{"formula": "bixbyite In2O3", "case": "C_O–F_O pair, charge 0, spin 1/2, about C1 symmetry, nucleus: In with 1 C at 2.11 Å and 4 O at 2.14 to 2.28 Å, 2.11 Å from the atom with the most spin", "xc": "r2SCAN on HSE06 geometries", "remark": "this charge is never the stable one", "C_Q(¹¹⁵In) [MHz]": -434, "atomic spin population (Voronoi partitioning) [electrons]": 0.005}